Simulation summary

Compound	Symmetry	Case	Functional	Remark	Result
PhSH adsorbed on amorphous HfO2 with 6.7 OH per nm²	-	adsorbed without dissociation, 0.84/nm²	r²SCAN+rVV10	one small patch, and a learned potential made the glass	adsorption-induced deformation energy of the surface 0.10 eV; adsorbate deformation energy 0.01 eV; interaction energy of the deformed adsorbate and surface -1.16 eV; nonlocal correlation contribution to the adsorption energy (dispersion) -0.51 eV
Σ73 (830)[001] symmetric tilt grain boundary in fcc Rh	-	-	RPBE	the same calculation in r2SCAN missed its lab check	specific grain boundary energy 1.446 J/m²
Si3N4	P63/m	cleavage through a sheet of interstitial H in the (10-10) plane, β-Si3N4-type structure, 9.06 H per nm² or 2 per primitive cell of the plane, neutral cell, cut between atomic planes 1.24 Å apart, with Si outermost on both sides	HSE06 on r²SCAN geometries	not checked against measurements; may depend on the slab's thickness	change in relaxed cleavage energy per hydrogen atom (energy of segregation from the crystal to the cleaved surface, negative means embrittlement) -2.81 eV; relative change in relaxed W_sep vs. the pure crystal -84.7 %; ideal work of separation to form two relaxed surfaces 0.735 J/m²
monoclinic HfO2(001) on amorphous SiO2	-	O vacancy with added 2 H (charge -2; 1.2 Å into the monoclinic HfO2 from the interface; nearest its centre are H at 0.9 Å, H at 1.2 Å and Hf at 1.7 Å) in a stack	PBEsol on HSE06 geometries	atoms' shifts narrowly missed their lab check; one small model of the interface	defect-induced O 1s XPS binding energy shift in the initial-state approximation for the one atom of the lower-valued of 2 types located 3.6 Å from the center of the defect -0.82 eV; defect-induced chemical shift of the oxygen 1s binding energy (initial state, one atom, higher-valued of 2 environments at 3.6 Å from the defect centre) -0.52 eV; change in initial-state O 1s binding energy caused by the defect at one atom 3.7 Å from its centre -0.50 eV; change in initial-state Hf 4f binding energy caused by the defect at one atom 3.8 Å from its centre -0.62 eV; change in initial-state Hf 4f binding energy caused by the defect at one atom 3.9 Å from its centre -0.43 eV; defect-induced O 1s XPS binding energy shift in the initial-state approximation for the one atom of the lower-valued of 2 types located 3.9 Å from the center of the defect -0.78 eV
4H-SiC	P63mc	Hg on Si's site, on the hexagonal site of Si, net spin 3 μB at charge +1 and 2 μB at charge 0	DD-r²SCAN	-	(+/0) thermodynamic transition level above the valence band edge 0.71 eV; (+/0) thermodynamic transition level below the conduction band edge 2.79 eV
oxygen vacancy in amorphous In₂O₃	-	21 electron-trapping sites sampled, Fermi level at the CBM	DD-PBE0	a learned potential made the glass; not checked against measurements	sites stable in the +2 charge state, as a share of all sites 76 %; sites stable in the 0 charge state, as a share of all sites 24 %
an extra Ga atom in amorphous Si4O5N2	-	charge +3, Fermi level at mid-gap, mean over cells' lowest sites	DFT (r2SCAN)	not checked against measurements; a learned potential made the glass	formation energy in the Ga-rich limit (bulk Ga reference) 5.53 eV; incorporation energy relative to an isolated Ga atom 2.69 eV
homogeneous gas reaction Al(C₂H₅)₃ + OH → Al(C₂H₄)(C₂H₅)₂ + H₂O (abstraction route)	-	-	ωB97X-D3(BJ)	-	doublet TS entropy relative to isolated reactants (T = 298 K, p = 1 bar) -155.3 J/(mol K); zero-point energy correction to the activation enthalpy from separated reactants (doublet pathway) -0.6 kJ/mol